Computed values

formula  symmetry  system  theory  result
diamond-cubic germanium  -  point defect Y(Ge), experimental lattice constants, q = -1  DFT-r2SCAN  Bader charge of one Ge atom 1.5 Å from the defect center -0.13 e; avg. Bader charge (3 Ge sites, 2.5 Å from defect center) -0.23 e; avg. Bader charge (3 Ge sites, 3.9 Å from defect center) -0.32 e; avg. Bader charge (5 Ge sites, 4.0 Å from defect center) 0.01 e; avg. Bader charge (2 Ge sites, 4.6 Å from defect center) 0.00 e; avg. Bader charge (5 Ge sites, 4.7 Å from defect center) -0.02 e
rutile GeO2  P42/mnm  As on Ge's site next to N on O's site, charge 0, atom: Ge with 1 N at 1.86 Å and 5 O at 1.90 to 1.96 Å, 1.9 Å from the defect  DFT-r2SCAN  net Bader charge on Ge in the ground state 2.53 e; Δq_Bader(Ge) relative to the pristine bulk -0.05 e